Sr3In2P4 (Pnnm) by HSE06 + spin-orbit coupling => undoped Seebeck coefficient (900 K) -308 μV/K
AgCd2GaS4 (I-42m) by r²SCAN (remark: signs depend on the cell's orientation) => second-harmonic coefficient (d14) -13.0 pm/V
Ag2BaO4 (I4_1/a, #88), at 600 K by r²SCAN => lattice thermal conductivity (a) 4.5 W/(m K), lattice thermal conductivity (b) 4.5 W/(m K), lattice thermal conductivity (c) 5.0 W/(m K)
CaMg2Bi2 (P-3m1), holes by r2SCAN + spin-orbit coupling (remark: The undoped crystal's own electrons and holes change the coefficient by 10 μV/K or more up to 10¹⁸ per cm³ at 600 K and up to 10¹⁹ at 900 K, and the second set's often at heavier doping and lower temperature too. Those values hang on the gap, and on giving electrons and holes the same relaxation time. r2SCAN usually makes a gap too narrow. HSE06 gives these bands a gap of 0.51 eV) => highest power factor over relaxation time (with a coefficient of at least 100 microvolt per K, 300 K) 3.2 ×10¹⁰ W/(m K² s)
Ca3B2N4 (Pnnm), at 300 K by r²SCAN => frequency below which heat is carried in 100 nm grains (50%) 72 cm-1, frequency below which heat is carried in 100 nm grains (90%) 308 cm-1
LaCoGe (P4/nmm) by r²SCAN => highest phonon frequency 229 cm-1, mean phonon frequency 144 cm-1, Debye temperature of the mean phonon frequency 277 K, widest phonon gap 0 cm-1, zero point energy 26.8 meV/atom, isochoric specific heat at 298 K 0.265 J/(g K)
ordered AlSb0.5As0.5 (P-4m2, #115) by r2SCAN+rVV10 and r2SCAN (remark: signs depend on the cell's orientation) => piezoelectric stress coefficient (e15) -0.09 C/m², piezoelectric stress coefficient (e31) -0.08 C/m²
Ag2BaGeS4 (I-42m, #121) by HSE06 + spin-orbit coupling => undoped Seebeck coefficient (a, 900 K) -410 μV/K, undoped Seebeck coefficient (c, 900 K) -454 μV/K
CaGeIrO6 (P-31c, #163), at 300 K by r²SCAN => cubic forces at classical thermal displacements percent of harmonic 14, four phonon percent of heat carrying phonons scattering 4, tunnelling percent of conductivity 3
PbAg2O2 (C2/c, #15) by r²SCAN => electron Frohlich coupling 0.890, electron polaron binding 35 meV, electron polaron mass 0.64 m_e, hole Frohlich coupling 1.28, hole polaron binding 52 meV, hole polaron mass 1.5 m_e
Nb4SrO11 (P6_322, #182) by r²SCAN => volume 13 Å³ per atom
CdPrSbO (P4/nmm, #129) by r²SCAN => mean electronic permittivity 10.40, mean static permittivity 25.5, mean polar phonon 31 meV, mean phonon 21 meV
ordered Mg0.2Zn0.8Se (P3m1, #156) by r²SCAN => powder d 8.63 pm/V, largest d with pump and harmonic polarised alike 15.8 pm/V, Miller ratio 0.075 pm/V
BaGa(BO3)F2 (P63/m) by r²SCAN => mean on site force constant (Ba) 85 N/m, mean on site force constant (Ga) 367 N/m, mean on site force constant (B) 643 N/m, mean on site force constant (O) 361 N/m, mean on site force constant (F) 89 N/m
Ga2Mg2Se3S2 (P-3m1, #164) by r2SCAN+rVV10 => mean on site force constant (Mg) 82 N/m, mean on site force constant (Ga) 171 N/m, mean on site force constant (Se) 117 N/m, mean on site force constant (S) 142 N/m
SnCuYSe2S (Cmcm, #63), valence-band holes by r2SCAN + spin-orbit coupling => Seebeck coefficient at 300 K (doping 1e+18 per cm³) 506 μV/K, Seebeck coefficient at 300 K (doping 1e+19 per cm³) 315 μV/K, Seebeck coefficient at 300 K (doping 1e+20 per cm³) 167 μV/K, Seebeck coefficient at 300 K (doping 1e+21 per cm³) 89 μV/K